First-principles data

HSE06 on r2SCAN geometries predicts that an In atom (neighbours O at 2.05, 2.06, 2.10, 2.21 and 2.22 Å; nearest metal Ga at 3.30 Å; 6.01 Å from the defect) at an O vacancy holding one H (charge 0; as H on metal; the missing O was bonded to 2 In and 1 Ga; nearest metals In at 2.0 Å, In at 2.1 Å, Ga at 2.2 Å, Ga at 3.4 Å and In at 3.5 Å) in amorphous InGaZnO4 (cooled at 270 K/ps) (remark: a learned potential made the glass; the structure isn't a minimum in HSE06; this form is never the stable one in HSE06) has a s-orbital spin population in the atom's PAW sphere of 0.001 electrons, a n_p↑ − n_p↓ within the atomic PAW sphere of 0.002 electrons and a n_d↑ − n_d↓ in the atom's PAW sphere of 0.001 electrons.

LAK on r2SCAN geometries predicts that an O atom (neighbours Zn at 1.95 Å (which has 4 O), Zn at 1.96 Å (3 O), Zn at 2.00 Å (3 O), Zn at 2.02 Å (4 O); 2.86 Å from the defect) at an O vacancy holding one H (charge 0; as H on metal; the missing O was bonded to 5 Zn; nearest metals Zn at 2.0 Å, Zn at 2.2 Å, Zn at 2.2 Å, Zn at 2.4 Å and Zn at 2.5 Å) in non-crystalline Ga-Zn oxide of metal composition Ga:Zn = 1:5 (remark: a learned potential made the glass; it may ionize in a larger cell; this form is never the stable one in HSE06) has a s-orbital spin population in the atom's PAW sphere of 0.009 electrons and a n_p↑ − n_p↓ within the atomic PAW sphere of 0.030 electrons.

DFT-r2SCAN gives an O atom (neighbours Ga at 1.88 Å (which has 3 O), Ga at 1.90 Å (5 O), Zn at 2.04 Å (5 O); 3.01 Å from the defect) at an O vacancy (charge +1; the missing O was bonded to 2 Ga and 1 Zn; nearest metals Ga at 1.9 Å, Zn at 2.2 Å, Ga at 2.7 Å, Ga at 3.1 Å and Ga at 3.3 Å) in amorphous Ga-Zn oxide (Ga:Zn = 2:1) (remark: a learned potential made the glass; this form is never the stable one in HSE06) a s-orbital spin population in the atom's PAW sphere of 0.005 electrons and a n_p↑ − n_p↓ within the atomic PAW sphere of 0.056 electrons.